Compound, System, Method, Smallest-magnitude principal component of the carbon-13 HFC tensor [MHz], ¹³C hyperfine tensor eigenvalue with the second-largest absolute value [MHz], A(¹³C) principal value (largest in magnitude) [MHz], Part of the ¹³C hyperfine constant a_iso due to core-electron spin polarization [MHz]
zinc-blende SiC, "Rh incorporated on the Si sublattice, 3C polytype, charge 0, spin 1/2, about C3v symmetry, nucleus: C with 4 Si at 1.88 to 1.89 Å, 4.78 Å from the atom with the most spin, mean of 3 alike", hybrid DFT (HSE06), 17.4, 17.4, 20.9, -0.81